Calculated properties

Compound & Space group & Case & Theory & Remark & Result \\
\hline
wurtzite Zn$_{0.67}$Mg$_{0.33}$O with lanthanum substituted on 12.5% of cation sites and a compensating cation-vacancy concentration of 6.25% of cation sites & - & cell and ions relaxed to zero stress, single Zn$_{23}$Mg$_{16}$La$_6$O$_{48}$ SQS cell & r²SCAN+rVV10 & not checked against measurements & longitudinal wave velocity along the c axis at constant electric displacement 5.94 km s⁻¹ \\
aqueous cleavage of the Si-N bond of Si(OH)2-NH in the ring Si(OH)2NH(SiH2NH)3 (a cluster model of silicon nitride) by F⁻ & - & 3 additional explicit water molecules, 1 M etchant, associative mechanism & LC-ωPBE-D3(BJ)/SMD//B3LYP-D4 & this method missed its lab check & reactant-complex free energy at 25 °C, referenced to the free reactants 27.7 kJ/mol; free energy of the Si–F bond-forming transition state TS1 relative to the isolated reactants at 25 °C 45.1 kJ/mol; relative Gibbs energy of intermediate 1 (adduct, 25 °C, separated reactants = 0) 35.1 kJ/mol; G(TS2) − G(separated reactants) for H transfer at 25 °C 82.6 kJ/mol; relative Gibbs energy of the adduct INT2 (25 °C, separated reactants as zero) 81.6 kJ/mol; Gibbs free energy of the third intermediate (adduct) relative to the separated reactants at 25 °C 77.0 kJ/mol \\
BHCl$_2$/Mo(110) adsorption system & - & - & rev-vdW-DF2 & - & shortest Cl-Mo distance (adsorbate Cl, surface Mo) 2.53 Å; shortest B-Mo distance (adsorbate B, surface Mo) 2.30 Å; shortest H-Mo distance (adsorbate H, surface Mo) 1.96 Å; Cl-B bond length of the adsorbed species 1.89 Å; B-H bond length of the adsorbed species 1.28 Å \\
ZnF$_2$ (110) surface & - & reaction Zn* + 2 F* → Zn vacancy + ZnF2(g) at a top Zn atom (originally bonded to 5 F), 1.65 nm² supercell & HSE06-D3(BJ)//r²SCAN+rVV10 & not checked against measurements & energy to desorb the etch product 3.59 eV \\
α-cristobalite SiO$_2$(101) with 4.9 Q3 silanols (single Si-OH) per nm² & - & reaction O-H* + SiH4 → O-SiH3* + H2 (first ligand exchange), 1.63 nm² supercell & transition-state theory on r²SCAN+rVV10 & this method missed its lab check on barriers & log10 k$_{ads}$→TS (k in s⁻¹) at 300 °C -2.1; log10 k$_{ads}$→TS (k in s⁻¹) at 400 °C -0.2 \\
the gas-phase dissociative electron attachment e⁻ + GaH(OH2) → Ga(OH2)⁻ (as loosely held pieces) + H & - & - & CCSD(T)//ωB97X-D3(BJ) & not checked against measurements & thermochemical threshold at 0 K 2.42 eV \\
Al(acac)I adsorbed on Al/Sc-terminated Al3Sc(111) & - & acac: acetylacetonate & optB88-vdW//rev-vdW-DF2 & the same calculation in rev-vdW-DF2 missed its lab check; some starts fell apart, so it may be short-lived & formation energy E$_f$ with respect to solid aluminum and gaseous CH$_4$, H$_2$O, HI and H$_2$ 0.52 eV \\
Sn_In with added H near the a-Al$_2$O$_3$/a-In$_3$GaZn$_2$O$_8$ interface & - & 6.6 Å deep in a-In$_3$GaZn$_2$O$_8$, measured from interface 1 & HISS & one site in one model; shallow levels aren't counted & charge state stable throughout the band gap of amorphous In$_3$GaZn$_2$O$_8$ 2 e \\
NiCl$_2$ (10$\bar{1}$4) surface & - & reaction Ni* + 2 Cl* + H2O(g) → Ni vacancy + NiCl(OH)(g) + HCl(g) at a top Ni atom (originally bonded to 5 Cl), 1.44 nm² supercell & ωB97M-V//r²SCAN+rVV10 & r2SCAN+rVV10 missed its lab check on which materials etch & energy of the overall reaction per atom removed 4.29 eV \\
InGaZnO$_4$ (amorphous, low density, 5.24 g/cm³) & - & Ga atom (bonded to 4 O; 3.16 Å from the defect) at an O vacancy (charge +2; the missing O was bonded to 1 In and 2 Ga; nearest metals Ga at 1.9 Å, Ga at 2.2 Å, In at 2.7 Å, Ga at 3.2 Å and Zn at 3.5 Å) & HSE06 on r²SCAN geometries & such values missed their lab check; a learned potential made the glass & ⁷¹Ga quadrupole coupling C_Q (eQV_zz/h) 13.1 MHz \\
wurtzite GaN & P6$_3$mc & interstitial Fe (Fe$_{i}$), charge +3, spin 5/2, about C3v symmetry, nucleus: Ga with 4 N at 1.93 to 1.99 Å, 3.87 Å from the atom with the most spin, mean of 3 alike & r²SCAN on HSE06 geometries & - & ⁶⁹Ga quadrupole coupling constant 12.1 MHz; ∫(ρ↑ − ρ↓) dV over the atom's Voronoi cell 0.001 electrons \\
indium- and yttrium-codoped wurtzite AlN, with 4.17% and 4.17% of cation sites occupied, respectively & - & cell and ions relaxed to zero stress, single Al$_{44}$In$_2$Y$_2$N$_{48}$ SQS cell & r²SCAN+rVV10 & - & mean Born effective charge of N, ⊥ c -2.58 e; mean Born dynamical charge of N along [0001] or [001] (c axis) -2.73 e \\
a-Al$_2$O$_3$ surface, no adsorbates & - & reaction Al* + NbF5(g) → [1 Nb in Al's place, with 2 F adsorbed]* + AlF3(g) at a top Al atom (originally bonded to 3 O), 1.11 nm² supercell & r²SCAN+rVV10 & not checked against measurements; one patch of a glass that a learned potential made & ΔE$_{conv}$ -1.55 eV \\
cubic Al1 Ni1 & Pm$\bar{3}$m & pair of substitutional titanium atoms on the Al sublattice, CsCl type structure, 108-site supercell, 4.99 Å apart, on lattice sites 4.96 Å apart, sharing 1 host neighbour & DFT (r2SCAN) & not checked against measurements & E$_{bind}$ (> 0 attractive, < 0 repulsive) -0.072 eV \\
the gas-phase dissociative electron attachment e⁻ + SnH3(NCO) → SnH2(NCO) + H⁻ & - & - & CCSD(T)//ωB97X-D3(BJ) & not checked against measurements & thermochemical threshold at 0 K 2.46 eV \\
gaseous SiCl2Br2 & - & name: dibromodichlorosilane & binary-encounter-Bethe (BEB) theory on Hartree-Fock orbitals with an ωB97M-V threshold & not checked against measurements & total electron ionization cross section at 100 eV 14.9 Å²; total electron ionization cross section at 200 eV 11.4 Å²; total electron ionization cross section at 500 eV 6.43 Å²; total electron ionization cross section at 1000 eV 3.84 Å² \\